DFT results

## CsNa2YCl6 (R3)
DFT (LDA) results
volume: 26.8 Å³/atom

## Zn2MgHgSeTe3 (Pm, no. 6)
DFT-HSE06 results
maximum zone-centre vibrational frequency of the computational cell: 279.4 1/cm
energy relative to the composition-weighted average of HgZn3SeTe3 and HgMg3SeTe3 in their Amm2 forms: 14.43 meV atom⁻¹

## TiSi3C4 (Amm2, no. 38), +2.25% uniaxial deformation along [010], cell otherwise fixed
GFN1-xTB (tight binding) results
strain energy Es: 5.641 meV atom⁻¹
tension-positive uniaxial stress: 7.001 GPa

## InAuCa2 (P4/mmm, no. 123)
DFT-HSE06 results
remark: doubtful: it relaxed to a cell whose proportions differ from the given one's by over 8%
calculated bandgap: 0.00 eV